Simulation summary

With DFT (r2SCAN), we obtain for the vanadium molybdenum boride VMoB2 (Pmc21, #26) a mean nearest-neighbour (NN) distance of molybdenum for a coordination number of 7 of 2.314 Å.